DFT results

Calculations on Na6OTe2 (P-3m1) with LDA yield a computed smallest valence-to-conduction band gap at the same k-point of 1.356 eV.
With HSE06, we obtain for ordered Sn$_{0.75}$Ge$_{0.25}$Te (Pm, #6) a computed smallest valence-to-conduction band gap at the same k-point of 0.903 eV.
With r²SCAN+D3(BJ)-ATM, we obtain for Cs$_{4}$Pt$_{2}$S$_{2}$TeSe (Cm, #8) (at 6 GPa) a computed smallest valence-to-conduction band gap at the same k-point of 1.503 eV.
Calculations on InAlTe3 (Cc) with DD-r²SCANH yield a computed smallest valence-to-conduction band gap at the same k-point of 2.088 eV.
Calculations on Ag$_{2}$TeBr$_{6}$ (R-3, #148) with LDA+SOC yield a computed smallest valence-to-conduction band gap at the same k-point of 1.543 eV.
With DD-RSH-CAM, we obtain for YZnPS (R-3m, #166) a computed smallest valence-to-conduction band gap at the same k-point of 2.253 eV.
With PBEsol, we obtain for CuAgGa$_{2}$Br$_{8}$ (C2, #5) a computed smallest valence-to-conduction band gap at the same k-point of 1.782 eV.
With GLLB-SC, we obtain for In3GaAlSb5 (Cm) (at 4 GPa) a computed smallest valence-to-conduction band gap at the same k-point of 0.883 eV.
Calculations on Sb$_{2}$S$_{3}$ (P2$_{1}$/c, #14) with HSE06+D3(BJ) yield a computed smallest valence-to-conduction band gap at the same k-point of 2.340 eV. Experimentally, Sb2S3 (Pnma) has a smallest direct gap of 1.72 eV (single crystal, optical absorption).
Calculations on Cd$_{5}$ZnSSe$_{5}$ (R3, #146) (+1% biaxial strain in the (0001) plane) with PBEsol+D3 yield a computed smallest valence-to-conduction band gap at the same k-point of 0.794 eV.
Calculations on SrGa2O4 (Fd-3m) with HISS yield a computed smallest valence-to-conduction band gap at the same k-point of 4.965 eV.
Calculations on Ag2CdGeSe2Te2 (C2) (-0.5% uniaxial strain along [010]) with M06-SX yield a computed smallest valence-to-conduction band gap at the same k-point of 0.857 eV.
Calculations on Li$_{3}$N (Pm-3m, #221) (-1.5% uniaxial strain along [001]) with r²SCAN0 yield a computed smallest valence-to-conduction band gap at the same k-point of 3.540 eV.
With HSE06, we obtain for Cs$_{3}$PS$_{3}$ (R3m, #160) a computed smallest valence-to-conduction band gap at the same k-point of 3.476 eV.
Calculations on HgPbF$_{6}$ (R-3, #148) with HSE06 yield a computed smallest valence-to-conduction band gap at the same k-point of 2.932 eV.
With DD-r²SCANH, we obtain for LiIn$_{2}$NbO$_{6}$ (R3, #146) a computed smallest valence-to-conduction band gap at the same k-point of 5.516 eV.